Simulation summary

formula  system  functional  remark  result
α-cristobalite SiO<sub>2</sub>(101) surface with 4.9 single silanol groups per nm²  band of the antisymmetric C-H stretch of CH3 bonded to N (the higher in wavenumber of 2 such; 10 modes per cell) at the reacting site after the step Al-O-H* + Hf(NMe2)4 → Al-O-Hf(NMe2)3* + HNMe2 (earlier: AlMe3 monomer binds at O-H and loses Me as CH4, then H2O replaces the grafted group's Me with OH, releasing CH4 (twice)), supercell cross-section 1.6 nm²  r2SCAN+rVV10  the product may have lower forms  bond length averaged over the stretching bonds 1.097 Å; Cartesian spring constant between the bonded atoms along the internuclear axis 28.7 eV/Å²
amorphous InGaZnO<sub>4</sub> surface model (OH coverage = 6.9 nm⁻²)  band of the symmetric C-H stretch of CH3 bonded to Si (the lower in wavenumber of 2 such; one mode per cell) at the reacting site after the step O-H* + O-SiMe2(NMe2)* → (O)2SiMe2* + HNMe2 (earlier: SiMe2(NMe2)2 binds at O-H and loses NMe2 as HNMe2), supercell cross-section 1.2 nm²  rev-vdW-DF2  one small patch, and a learned potential made the glass; the product may have lower forms  bond length averaged over the stretching bonds 1.106 Å
H-passivated Si(100)-2×1 surface made up of H–Si–Si–H dimers  band of the antisymmetric C-H stretch of CH3 bonded to N (mixed with the antisymmetric C-H stretch of CH3 bonded to C; the higher in wavenumber of 2 such; 2 modes per cell) at the reacting site after the step Si-H* + Mo(NtBu)2(NMe2)2 → Si-Mo(NtBu)2(NMe2)* + HNMe2, supercell cross-section 1.2 nm²  rev-vdW-DF2  the product may have lower forms  bond length averaged over the stretching bonds 1.100 Å
amorphous Si<sub>3</sub>N<sub>4</sub> with surface NH<sub>2</sub> (4.3 nm⁻²) and NH (4.3 nm⁻²)  band of the Si-N stretch of NH2 bonded to Si (3 modes per cell) at the reacting site before the step N-H* + Hf(NMe2)4 → N-Hf(NMe2)3* + HNMe2, supercell cross-section 1.2 nm²  r2SCAN+rVV10  one small patch, and a learned potential made the glass  bond length averaged over the stretching bonds 1.724 Å; Cartesian spring constant between the bonded atoms along the internuclear axis 20.9 eV/Å²; weight of the assigned motion in the band 78 %
bare Mo(110) surface  band of the symmetric Mo-C stretch of C bonded to three Mo, O and Ru (mixed with the skeletal bend at C bonded to three Mo, O and Ru; symmetric Ru-C stretch of C bonded to three Mo, O and Ru; the higher in wavenumber of 2 such; one mode per cell) at the reacting site after the step Ru(dmbd)(CO)3 → Ru(dmbd)(CO)2* + CO* (dmbd = 2,3-dimethylbutadiene), supercell cross-section 1.1 nm²  rev-vdW-DF2  the product may have lower forms  bond length averaged over the stretching bonds 2.207 Å
(2×2)-O/Ru(0001), 0.25 ML in hcp hollow sites  band of the symmetric C-H stretch of CH2 bonded to C and Zn (mixed with the C-H stretch of CH3 bonded to C; one mode per cell) at the reacting site after the step ZnEt2 → ZnEt* + Et*, supercell cross-section 1.0 nm²  rev-vdW-DF2  the product may have lower forms  bond length averaged over the stretching bonds 1.103 Å
hydroxylated (-111)-oriented monoclinic HfO<sub>2</sub> surface with 2.3 × 10¹⁴ terminal and 2.3 × 10¹⁴ bridging OH per cm²  band of the Hf-O stretch of OH bonded to two Hf (mixed with the bend of OH bonded to two Hf; antisymmetric Hf-O stretch of O bonded to four Hf; the higher in wavenumber of 2 such; one mode per cell) at the reacting site after the step O-HfCl3* + H2O → O-HfCl2(OH)* + HCl (earlier: HfCl4 binds at O-H and loses Cl as HCl), supercell cross-section 1.3 nm²  GGA-PBEsol  the product may have lower forms  bond length averaged over the stretching bonds 2.058 Å
bare W(110) surface  band of the W-O stretch of O bonded to C and two W (mixed with the skeletal bend at C bonded to O, Ru and three W; one mode per cell) at the reacting site after the step Ru(dmbd)(CO)3 → Ru(dmbd)(CO)2* + CO* (dmbd = 2,3-dimethylbutadiene), supercell cross-section 1.1 nm²  rev-vdW-DF2  the product may have lower forms  bond length averaged over the stretching bonds 2.243 Å
bare Ir(111) surface  band of the Si-H stretch of SiH bonded to three Ir (one mode per cell) at the reacting site after the step SiH2Cl* → SiH2* + Cl* (earlier: SiH2Cl2 dissociates at its bond to Cl), supercell cross-section 1.0 nm²  GGA-PBEsol  one H had left the Si atom beforehand, which the equation doesn't show; the product may have lower forms  bond length averaged over the stretching bonds 1.498 Å
NH<sub>2</sub>/H-terminated AlN(10-10) (one NH<sub>2</sub> on each surface Al, one H on each surface N)  band of the Al-N stretch of NH2 bonded to Al (mixed with the motion of the slab's own bonds; the lower in wavenumber of 2 such; 5 modes per cell) at the reacting site before the step N-H* + MoO2Cl2 → N-MoO2Cl* + HCl, supercell cross-section 0.9 nm²  rev-vdW-DF2  -  bond length averaged over the stretching bonds 1.844 Å
otherwise Cl-terminated Ge(001)-2×1  band of the Ge-Si stretch of SiH3 bonded to Ge (one mode per cell) at the reacting site after the step SiH4(g) → SiH3* + H* (at the two atoms of one dimer (bare Ge and bare Ge)), supercell cross-section 2.6 nm²  rev-vdW-DF2  the product may have lower forms  bond length averaged over the stretching bonds 2.415 Å
hydroxylated α-Al<sub>2</sub>O<sub>3</sub>(0001) slab bearing 15.3 bridging OH per square nanometer of surface  band of the O-H stretch of hydrogen-bonded OH bonded to two Al (2 modes per cell) at the reacting site after the step O-SiMe3* + TiCl4 → O-TiCl3* + SiMe3Cl (earlier: SiMe3(NMe2) binds at O-H and loses NMe2 as HNMe2), supercell cross-section 1.4 nm²  rev-vdW-DF2  the product may have lower forms  bond length averaged over the stretching bonds 0.975 Å